Calculations on TiI4 adsorbed on a full inhibitor layer of aniline (bound by aniline → C6H6N* + ½ H2; 1.9 per nm²) on pristine Ru(0001) (simulation cell cross-section 1.57 nm²) with transition-state theory on rev-vdW-DF2//r2SCAN+rVV10 (remark: not checked against measurements; with estimated vibrations) yield an activation energy for molecular desorption from the Arrhenius equation at 400 °C of 3.03 eV, a base-10 logarithm of the rate constant for desorption of the intact molecule in s⁻¹ at 250 °C of -11.1, a base-10 logarithm of the rate constant for desorption of the intact molecule in s⁻¹ at 400 °C of -4.5 and a base-10 logarithm of the rate constant for desorption of the intact molecule in s⁻¹ at 550 °C of -0.4.

Calculations on Mo(CO)6 adsorbed on a full inhibitor layer of butyltrihydroxysilane (bound by Si(nBu)(OH)3 → SiC4H11O3* + ½ H2; 5.2 per nm²) on pristine Mo(110) (1.54 nm² supercell, gas pressure 10 Pa) with transition-state theory on rev-vdW-DF2//r2SCAN+rVV10 (remark: not checked against measurements; the reference layer relaxed to a lower form; with estimated vibrations) yield a log10 θ_mol,eq (fractional, non-reactive) at 250 °C of -10.2.

With transition-state theory on rev-vdW-DF2//r2SCAN+rVV10, we obtain for the reaction Ru(tmm)(CO)3 → Ru(tmm)(CO)2* + CO* (Ru(tmm)(CO)3 = tricarbonyl(trimethylenemethane)ruthenium) at a full inhibitor layer of ethanol (bound by EtOH → C2H5O* + ½ H2; 5.4 per nm²), less one molecule per cell, on bare Co(0001) (1.47 nm² cell, gas at 10 Pa) (remark: not checked against measurements; from a constrained structure, not a true saddle; the reference layer relaxed to a lower form; the top may be a constrained point on the way into the layer; with estimated vibrations) a common logarithm of the forward reaction rate coefficient (per second, from the adsorbed state) at 250 °C of 2.1.

With transition-state theory on rev-vdW-DF2//r2SCAN+rVV10, we obtain for the reaction Ru(EtCp)2 → Ru(EtCp)* + EtCp* (Ru(EtCp)2 = bis(ethylcyclopentadienyl)ruthenium) at a full inhibitor layer of butylsilane (bound by SiH3(nBu) → SiC4H11* + ½ H2; 6.1 per nm²), less one molecule per cell, on bare Cu(111) (1.48 nm² cell, gas at 10 Pa) (remark: not checked against measurements; a surface atom is drawn up, over an unknown barrier; from a constrained structure, not a true saddle; its electronic state is in doubt; with estimated vibrations) a common logarithm of the forward reaction rate coefficient (per second, from the adsorbed state) at 250 °C of -34.5.

Calculations on the reaction [C4H9S]* + SiH2I2 → I* + [C4H9S]SiH2I* at a full inhibitor layer of butanethiol (bound by BuSH → C4H9S* + ½ H2; 6.1 per nm²), less one molecule per cell, on pristine W(110) (simulation cell cross-section 1.48 nm²) with optB88-vdW//r2SCAN+rVV10 (remark: not checked against measurements; the reference layer relaxed to a lower form; the top may be a constrained point on the way into the layer) yield a saddle-point energy relative to the isolated reactants of -0.35 eV.

Calculations on MoCl5 adsorbed on a full inhibitor layer of pentanenitrile (bound by BuCN → C5H8N* + ½ H2; 2.8 per nm²), less one molecule per cell, on clean TiN(100) surface (simulation cell cross-section 1.78 nm²) with rev-vdW-DF2//r2SCAN+rVV10 (remark: not checked against measurements; its electronic state is in doubt) yield a ΔE_ads for the molecularly adsorbed state (negative = stable) of -4.82 eV.

With transition-state theory on rev-vdW-DF2//r2SCAN+rVV10, we obtain for the reaction C8H18O3P* + H2O → OctPO3H2 + OH* at a full inhibitor layer of octylphosphonic acid (bound by OctPO3H2 + OH* → PC8H18O3* + H2O; 4.1 per nm²) on amorphous SiO2 surface bearing 4.1 OH groups per nm² (1.45 nm² supercell, gas pressure 10 Pa) (remark: r2SCAN+rVV10 missed its lab check on layers' densities and losses; a higher saddle may lie on the way; no saddle was found; one patch of a glass that a learned potential made; the loss may only thin the layer; the reference surface relaxed to a lower form; the slab has a lower form) a base-10 logarithm of the per-site net rate in s⁻¹ at 150 °C, assuming no competing reactions of -0.4, a base-10 logarithm of the per-site net rate in s⁻¹ at 250 °C, assuming no competing reactions of 1.7, a base-10 logarithm of the per-site net rate in s⁻¹ at 350 °C, assuming no competing reactions of 3.0 and a base-10 logarithm of the per-site net rate in s⁻¹ at 450 °C, assuming no competing reactions of 3.4.

Calculations on the reaction [C4H10O3P]* + Ru(tmm)(CO)3 → [C4H10O3P]Ru(tmm)(CO)2* + CO (Ru(tmm)(CO)3 = tricarbonyl(trimethylenemethane)ruthenium) at a full inhibitor layer of butylphosphonic acid (bound by BuPO3H2 + OH* → PC4H10O3* + H2O; 4.7 per nm²) on amorphous Ta2O5 surface bearing 4.7 OH groups per nm² (simulation cell cross-section 1.27 nm²) with rev-vdW-DF2//r2SCAN+rVV10 (remark: not checked against measurements; a higher saddle may lie on the way; from a constrained structure, not a true saddle; one patch of a glass that a learned potential made; the slab has a lower form) yield a saddle-point energy relative to the isolated reactants of 2.51 eV and an activation barrier from the adsorbed state of 2.95 eV.

With optB88-vdW//r2SCAN+rVV10, we obtain for the reaction [C4H9O3P]* + Hf(NMe2)4 → NMe2* + [C4H9O3P]Hf(NMe2)3* (Hf(NMe2)4 = tetrakis(dimethylamido)hafnium) at a full inhibitor layer of butylphosphonic acid (bound by BuPO3H2 → PC4H10O3* + H*; 2.8 per nm²), less one molecule per cell, on OH-covered wurtzite CoO(0001) (5.7 bridging OH/nm²) as a model for the native oxide on Co (simulation cell cross-section 1.40 nm²) (remark: not checked against measurements; in the adsorbed product the ligand only bridges to the surface; this method nearly closes the oxide's gap) a final-state energy with products adsorbed, relative to reactants at infinite separation of -0.89 eV.

With HSE06-D3(BJ)//r2SCAN+rVV10, we obtain for the reaction MoO2Cl2 → MoO2Cl* + Cl* (opening one of the surface's Si-Ge bonds) on Si0.5Ge0.5(100)-2×1 surface with one hydrogen atom bonded to each end of every dimer (simulation cell cross-section 1.22 nm²) (remark: not checked against measurements; one random arrangement of the alloy) a final-state energy with products adsorbed, relative to reactants at infinite separation of -0.46 eV.

With optB88-vdW//r2SCAN+rVV10, we obtain for the reaction O-H* + Ru(EtCp)2 → O-Ru(EtCp)* + EtCpH (Ru(EtCp)2 = bis(ethylcyclopentadienyl)ruthenium) at a full inhibitor layer of (dimethylamino)trimethylsilane (bound by SiMe3(NMe2) + H* → SiC3H9* + C2H7N; 2.8 per nm²), less one molecule per cell, on hydroxylated w-ZnO(0001) with 5.6 bridging OH nm⁻² (simulation cell cross-section 1.44 nm²) (remark: not checked against measurements; the polar slab has an unscreened field) a final-state energy with products adsorbed, relative to reactants at infinite separation of 0.62 eV.

Calculations on the reaction O-H* + HfCl4 → O-HfCl3* + HCl at a full inhibitor layer of 1,2-ethanedithiol (bound by ethanedithiol + OH* → C2H5S2* + H2O; 3.3 per nm²), less one molecule per cell, on amorphous HfO2 with 6.7 OH per nm² (1.19 nm² cell) with r2SCAN+rVV10 (remark: an unconfirmed saddle; one patch of a glass that a learned potential made) yield a d(H–Cl) of the reacting pair at the TS of 1.44 Å, a d(Hf–O) of the reacting pair at the TS of 2.16 Å, a d(O–H) of the reacting pair at the TS of 1.42 Å and a d(Hf–Cl) of the reacting pair at the TS of 2.76 Å.

With transition-state theory on optB88-vdW//r2SCAN+rVV10, we obtain for the reaction O-[C10H23Si]* + MoO2Cl2 → O-MoOCl2(O[C10H23Si])* at a full inhibitor layer of (dimethylamino)dimethyl(octyl)silane (bound by SiMe2(nOct)(NMe2) + H* → SiC10H23* + C2H7N; 2.7 per nm²), less one molecule per cell, on amorphous Al2O3 with 7.2 OH per nm² (1.11 nm² cell, gas at 10 Pa) (remark: not checked against measurements; one patch of a glass that a learned potential made; the slab has a lower form; with estimated vibrations) a common logarithm of the forward reaction rate coefficient (per second, from the adsorbed state) at 400 °C of 2.7.

Calculations on the reaction Mo(C6H6)* + H2 → MoH(C6H6)* + H* (with that H on an atom that held the fragment) on amorphous TiO2 with 4.1 OH per nm², carrying the product of Mo(C6H6)2 → Mo(C6H6)* + C6H6 (1.46 nm² cell) with optB88-vdW//r2SCAN+rVV10 (remark: not checked against measurements; one patch of a glass that a learned potential made; the precursor's own reaction is doubtful; the reference surface relaxed to a lower form) yield a final-state energy with products adsorbed, relative to reactants at infinite separation of 0.53 eV.

With HSE06-D3(BJ)//r2SCAN+rVV10, we obtain for the reaction RuO(μ-O)2* + H2 → RuH(OH)(μ-O)2* on Si(100)-(2×1), with one H on each dimer atom, carrying the product of RuO4 → RuO3* + O* (with further changes of bonds, opening one of the surface's Si-Si bonds, with one of its O inserted into a bond of the surface) (simulation cell cross-section 1.18 nm²) (remark: not checked against measurements; its electronic state is in doubt; the precursor's own reaction is doubtful; the reference surface relaxed to a lower form; the surface rearranged as it relaxed) an activation barrier from the adsorbed state of 0.16 eV, a saddle-point energy relative to the isolated reactants of 0.06 eV and a max ΔE‡ from a minimum on the path of 1.14 eV.

Calculations on the reaction Hf(NMe2)4 → C8H23HfN4* + H* (by C-H scission; Hf(NMe2)4 = tetrakis(dimethylamido)hafnium) at a full inhibitor layer of butanal (bound by butanal → C4H7O* + ½ H2; 5.4 per nm²), less one molecule per cell, on pristine Pt(111) (simulation cell cross-section 1.67 nm²) with rev-vdW-DF2//r2SCAN+rVV10 (remark: not checked against measurements; a product has no bond to the surface, and might desorb; the reference layer relaxed to a lower form) yield a final-state energy with products adsorbed, relative to reactants at infinite separation of -0.05 eV.

Calculations on the reaction [C9H21NO3Si]H* + HfCl4 → [C9H21NO3Si]HfCl3* + HCl at a full inhibitor layer of (3-aminopropyl)triethoxysilane (bound by APTES → SiC9H22NO3* + H*; 1.7 per nm²), less one molecule per cell, on a-Si3N4 with 4.3 NH2/nm² and 4.3 NH/nm² (1.16 nm² supercell, gas pressure 10 Pa) with transition-state theory on optB88-vdW//r2SCAN+rVV10 (remark: not checked against measurements; its edge-sharing tetrahedra may be unusually reactive; no saddle was found; one patch of a glass that a learned potential made; the products lie above the transition state; the slab has a lower form; with estimated vibrations) yield a base-10 logarithm of the per-site net rate in s⁻¹ at 150 °C, assuming no competing reactions of -7.9, a base-10 logarithm of the per-site net rate in s⁻¹ at 250 °C, assuming no competing reactions of -3.2 and a base-10 logarithm of the per-site net rate in s⁻¹ at 350 °C, assuming no competing reactions of -0.1.

Calculations on the initial uptake of methoxo(methyl)bis(methylcyclopentadienyl)hafnium with no inhibitor on Si(100)-(2×1), with one NH2 and one H on each dimer, and every NH2 on the same side of the row versus amorphous SiO2 with 4.1 OH per nm² (precursor gas at 10 Pa) with transition-state theory on r2SCAN+rVV10 (no better than guessing on published processes) (remark: this method missed its lab check on sticking probabilities; first steps on ideal surfaces, not a film's selectivity; one patch of a glass that a learned potential made; the reference surface relaxed to a lower form; the slab has a lower form; this approach missed its lab check on selectivity) yield a lg[R(nitrided Si)/R(SiO2)], T = 150 °C of -11.4, a lg[R(nitrided Si)/R(SiO2)], T = 250 °C of -10.0 and a lg[R(nitrided Si)/R(SiO2)], T = 350 °C of -8.5.

Calculations on tricarbonyl(2,3-dimethylbutadiene)ruthenium adsorbed on clean NiAl(110) surface (simulation cell cross-section 0.92 nm²) with optB88-vdW//r2SCAN+rVV10 (remark: not checked against measurements; the adsorbed molecule has a nearly broken bond) yield a ΔE_ads for the molecularly adsorbed state (negative = stable) of -1.17 eV.

Calculations on the reaction Ru(dmbd)(CO)3 → Ru(dmbd)(CO)2* + CO (Ru(dmbd)(CO)3 = tricarbonyl(2,3-dimethylbutadiene)ruthenium) on amorphous Si2N2O surface model with NH2, OH and NH groups at respective areal densities of 1.7, 3.4 and 3.4 nm⁻² (simulation cell cross-section 1.18 nm²) with r2SCAN+rVV10 (remark: this method missed its lab check on barriers; its edge-sharing tetrahedra may be unusually reactive; one patch of a glass that a learned potential made; the slab has a lower form) yield an activation barrier from the adsorbed state of 1.70 eV and a saddle-point energy relative to the isolated reactants of 0.86 eV.

Calculations on the reaction O-H* + RuCp2 → O-Ru(C5H5)* + CpH (RuCp2 = bis(cyclopentadienyl)ruthenium) on hydroxylated rutile SnO2(110), with 4.7 terminal OH and 4.7 bridging OH per nm² (1.29 nm² cell) with rev-vdW-DF2//r2SCAN+rVV10 (remark: r2SCAN+rVV10 missed its lab check on barriers; an electron probably moves on adsorption; other bonds change too; sensitive to the slab's thickness) yield an activation barrier from the adsorbed state of 1.69 eV.